Simulation summary

orthorhombic ordered Ti2BiSb2.5As0.5 [Amm2], +2.4% biaxial strain in the (010) plane, other dimensions held by DFT (PBEsol) → near-Fermi-level density of states (DOS, window half-width ≈ 0.4 eV) 0.497 states/eV per atom, E(ε) − E(0) 16.33 meV atom⁻¹, mean in-plane stress σ∥ (positive = tensile) 4.829 GPa
tetragonal Ru3Nb2Ti [P4/mmm] by optB86b-vdW → near-Fermi-level density of states (DOS, window half-width ≈ 0.4 eV) 0.926 states/eV per atom
rhombohedral Pt3PdCa2 [R-3m] by DFT (PBEsol) → near-Fermi-level density of states (DOS, window half-width ≈ 0.4 eV) 0.580 states/eV per atom, shear modulus (VRH average) 61.10 GPa, VRH-averaged elastic modulus E 160.2 GPa, highest Γ-point phonon frequency of the simulation cell 243.8 cm-1, ν (Hill average) 0.311, aggregate compressional wave velocity VP 4.366 km/s
monoclinic BiCo2K3O6 [C2/m] by AM05 (remark: not the ground state) → near-Fermi-level density of states (DOS, window half-width ≈ 0.4 eV) 0.564 states/eV per atom, spin polarisation near the Fermi level -94.63 %, largest single-site spin moment (m_max) 2.579 μ_B
orthorhombic Ga3In2BSb6 [Pmm2] by optB88-vdW → near-Fermi-level density of states (DOS, window half-width ≈ 0.4 eV) 0.104 states/eV per atom
orthorhombic ordered SrPdSb0.25As0.75 [Imm2] by DFT (PBEsol) (remark: doubtful) → near-Fermi-level density of states (DOS, window half-width ≈ 0.4 eV) 0.617 states/eV per atom
tetragonal RuMnYSi2 [I-4m2] by HISS → near-Fermi-level density of states (DOS, window half-width ≈ 0.4 eV) 0.275 states/eV per atom, spin polarisation near the Fermi level -0.43 %, largest single-site spin moment (m_max) 3.916 μ_B, ΔE_mix vs. I4/mmm YMn2Si2 and I4/mmm YRu2Si2 28.90 meV atom⁻¹
tetragonal Zn4Au2Pt3Rh3 [I4/mmm], -2.4% uniaxial strain along [001] by r2SCAN meta-GGA → near-Fermi-level density of states (DOS, window half-width ≈ 0.4 eV) 0.632 states/eV per atom, E(ε) − E(0) 1.493 meV atom⁻¹, longitudinal stress in uniaxial tension (+) or compression (−) -1.430 GPa
monoclinic Ag2Pt3Pd3 [P2/m] by LDA (VWN) → near-Fermi-level density of states (DOS, window half-width ≈ 0.4 eV) 1.213 states/eV per atom
orthorhombic CuCo2Mn2Zr [Imm2] by DFT (PBEsol) (remark: not the ground state) → near-Fermi-level density of states (DOS, window half-width ≈ 0.4 eV) 1.186 states/eV per atom, spin polarisation near the Fermi level 7.25 %, shear modulus (VRH average) 76.39 GPa, VRH-averaged elastic modulus E 201.8 GPa, highest Γ-point phonon frequency of the simulation cell 352.5 cm-1, largest single-site spin moment (m_max) 1.193 μ_B
cubic InGeSb [P2_13] by r2SCAN meta-GGA → near-Fermi-level density of states (DOS, window half-width ≈ 0.4 eV) 0.571 states/eV per atom
tetragonal ordered Mg0.5Cd0.5Sc4Zr [I4/mmm], +1.6% biaxial strain in the (110) plane, other dimensions held by DFT-LDA → near-Fermi-level density of states (DOS, window half-width ≈ 0.4 eV) 1.516 states/eV per atom
tetragonal MgTi2CSn [P4/mmm] by DFT (PBEsol) → near-Fermi-level density of states (DOS, window half-width ≈ 0.4 eV) 0.724 states/eV per atom, highest Γ-point phonon frequency of the simulation cell 642.6 cm-1
orthorhombic Ta2NbHfGe2 [Cmcm], at 2.5 GPa by BEEF-vdW → near-Fermi-level density of states (DOS, window half-width ≈ 0.4 eV) 0.478 states/eV per atom
tetragonal Fe4LaSr3C4 [I4mm] by optB86b-vdW+U → near-Fermi-level density of states (DOS, window half-width ≈ 0.4 eV) 0.796 states/eV per atom
tetragonal Ga2Sr3Se6 [I4/mmm] by DFT-LDA → near-Fermi-level density of states (DOS, window half-width ≈ 0.4 eV) 0.223 states/eV per atom
tetragonal AlZnIr2 [I4/mmm] by BLYP → near-Fermi-level density of states (DOS, window half-width ≈ 0.4 eV) 0.323 states/eV per atom
W2Ti2S7Se [P3m1], -1.5% biaxial strain in the (0001) plane by r2SCAN+D3(BJ) → near-Fermi-level density of states (DOS, window half-width ≈ 0.4 eV) 0.235 states/eV per atom, E(ε) − E(0) 6.964 meV atom⁻¹, mean in-plane stress σ∥ (positive = tensile) -4.061 GPa
monoclinic NbS2 [C2/m] by HSE06+D3(BJ) → near-Fermi-level density of states (DOS, window half-width ≈ 0.4 eV) 0.403 states/eV per atom
BaIr2O6 [P-31m] by mBEEF → near-Fermi-level density of states (DOS, window half-width ≈ 0.4 eV) 0.481 states/eV per atom
tetragonal PtMn3As [P-4m2] by HSE06 hybrid DFT → near-Fermi-level density of states (DOS, window half-width ≈ 0.4 eV) 0.253 states/eV per atom, largest single-site spin moment (m_max) 4.549 μ_B
tetragonal FeS [P4/nmm] by rVV10 → near-Fermi-level density of states (DOS, window half-width ≈ 0.4 eV) 0.718 states/eV per atom
TaMo3Se7Te [P3m1], at 4.5 GPa by rVV10 → near-Fermi-level density of states (DOS, window half-width ≈ 0.4 eV) 0.257 states/eV per atom
TiMoTe4 [Pmmn], on the lattice of ZrMoTe4 by r2SCAN+rVV10 → near-Fermi-level density of states (DOS, window half-width ≈ 0.4 eV) 0.653 states/eV per atom